DFT results

The Cl_{O}-C_{O} complex in monoclinic ZrO2 in P21/c, no. 14 (charge 0, spin 1/2, on the O site with 4 Zr at a mean 2.21 Å and the O site with 3 Zr at a mean 2.09 Å, about C1 symmetry, nucleus: Zr with 6 O at 2.03 to 2.22 Å and 1 Cl at 2.44 Å, 4.71 Å from the atom with the most spin) was studied in r2SCAN on HSE06 geometries (remark: this charge is never the stable one), where its net unpaired spin inside the atomic Voronoi polyhedron equals 0.013 electrons.